DFT results

| Crystal | Functional | Remark | Decadic logarithm of the sheet penetration rate (s⁻¹ per opening, from free gas at 1 bar, 25 °C) | Decadic logarithm of the sheet penetration rate (s⁻¹ per opening, from free gas at 1 bar, 400 °C) |
|---|---|---|---|---|
| one NO molecule on a freestanding h-BN monolayer with one hydrogen-passivated nanopore (a six-atom hexagon removed, 6 rim atoms, one H per rim atom) | transition-state theory on HSE06-D3(BJ) on r²SCAN+rVV10 geometries | not checked against measurements; the molecule can also react with the sheet; rough, by a factor of ten or more; no tunnelling | -18.0 | -4.9 |
| one H2O molecule on free-standing graphene with a divacancy whose 4 rim atoms are replaced by O | transition-state theory on rev-vdW-DF2 on r²SCAN+rVV10 geometries | not checked against measurements; rough, by a factor of ten or more; no tunnelling | -64.7 | -25.9 |